B2 PdAl (Pm-3m), at 5 GPa by DFT-PBEsol → density of states within about 0.2 eV of the Fermi level 0.315 states/eV per atom, mean Fermi velocity 9.819 10⁵ m/s
MoCrN₂ (P3̄m1, no. 164), biaxially strained by +2.4% in the (0001) plane by WC (remark: doubtful) → density of states within about 0.2 eV of the Fermi level 0.721 states/eV per atom, mean Fermi velocity 4.038 10⁵ m/s
WPBr (P-6m2) by PBE+D3(BJ) → density of states within about 0.2 eV of the Fermi level 0.829 states/eV per atom
ScRuBi₂O₆ (R3, no. 146), at the lattice parameters of Bi₂RuFeO₆ by DFT (LDA) → density of states within about 0.2 eV of the Fermi level 0.442 states/eV per atom, spin polarisation near the Fermi level -63.80 %, largest spin moment on one atom 0.690 μB
ordered In₀.₅Ga₀.₅O (P4mm, no. 99) by r2SCAN+D4 → density of states within about 0.2 eV of the Fermi level 0.397 states/eV per atom, mean Fermi velocity 2.982 10⁵ m/s
MnEuO₂ (R3̄m, no. 166), (0001) plane strained biaxially by +2%, remaining dimensions unchanged by DFT-PBE (remark: not the ground state; doubtful) → density of states within about 0.2 eV of the Fermi level 0.983 states/eV per atom, spin polarisation near the Fermi level 62.56 %
InMg₂Sr (P4/mmm, no. 123) by DFT-PBEsol → density of states within about 0.2 eV of the Fermi level 0.519 states/eV per atom, mean Fermi velocity 6.854 10⁵ m/s
Pt₃Ge₂ (Cmcm, no. 63), +2.4% [010] uniaxial strain, lateral dimensions fixed by DFT-PBE → density of states within about 0.2 eV of the Fermi level 0.400 states/eV per atom
TaTiSi₄ (F222, no. 22), (001) plane strained biaxially by -4.5%, remaining dimensions unchanged by DFT-PBE → density of states within about 0.2 eV of the Fermi level 0.281 states/eV per atom, energy relative to the unstrained cell 81.30 meV/atom, mean in-plane stress, positive in tension -22.16 GPa
copper(II) selenide (P4/nmm, no. 129) by TPSS → density of states within about 0.2 eV of the Fermi level 0.684 states/eV per atom, mean Fermi velocity 4.669 10⁵ m/s
Sn₂AuCu₂Ni (I4mm, no. 107), at the lattice parameters of AgCu₂AuSn₂ by DFT-PBE → density of states within about 0.2 eV of the Fermi level 0.514 states/eV per atom
gallium antimonide, atomically thin sheet by PBE+D3 (remark: doubtful) → density of states within about 0.2 eV of the Fermi level 0.232 states/eV per atom
CaTaO3 (Pm-3m), +0.75% uniaxial strain along [110] by DFT-PBE → density of states within about 0.2 eV of the Fermi level 0.227 states/eV per atom
rock-salt YSb (Fm-3m), at 4 GPa by DFT-PBE → density of states within about 0.2 eV of the Fermi level 0.143 states/eV per atom
La2Co2O3Se2 (I4/mmm), spins alternating (101) planes by DFT-PBEsol (remark: doubtful) → density of states within about 0.2 eV of the Fermi level 0.607 states/eV per atom, energy relative to the ferromagnetic start -80.43 meV per Co atom
In₃Cu (P4/mmm, no. 123), at the lattice parameters of AgIn₃ by DFT-PBE (remark: doubtful) → density of states within about 0.2 eV of the Fermi level 0.443 states/eV per atom
1T-platinum diselenide (P3̄m1, no. 164) by DFT-r2SCAN → density of states within about 0.2 eV of the Fermi level 0.196 states/eV per atom, mean Fermi velocity 4.655 10⁵ m/s
PbSnPBi (R3m, no. 160) by LAK → density of states within about 0.2 eV of the Fermi level 0.450 states/eV per atom, mean Fermi velocity 7.234 10⁵ m/s
CoMoSi (F4̄3m, no. 216) by DFT (LDA) → density of states within about 0.2 eV of the Fermi level 1.448 states/eV per atom, mean Fermi velocity 1.870 10⁵ m/s, largest spin moment on one atom 0.001 μB
ordered Hf₀.₅Ti₀.₅TaSi₂ (Pmmm, no. 47), at 15 gigapascals by DFT-PBE → density of states within about 0.2 eV of the Fermi level 0.444 states/eV per atom
Sn₂NbS₆ (P3̄m1, no. 164), at 4 gigapascals by rVV10 → density of states within about 0.2 eV of the Fermi level 0.272 states/eV per atom
TaNb4C5 (R-3m), +2.25% shear strain between [11-20] and [0001] by DFT-PBE → density of states within about 0.2 eV of the Fermi level 0.385 states/eV per atom, energy relative to the unstrained cell 4.341 meV/atom, shear stress 5.450 GPa
RuSi₂ (I4/mmm, no. 139) by SCAN → density of states within about 0.2 eV of the Fermi level 0.558 states/eV per atom, mean Fermi velocity 5.310 10⁵ m/s
PtSi₄ (P4/nbm, no. 125) by PW91 (remark: doubtful: the k-mesh, or the interpolation on it, may be too coarse) → density of states within about 0.2 eV of the Fermi level 0.292 states/eV per atom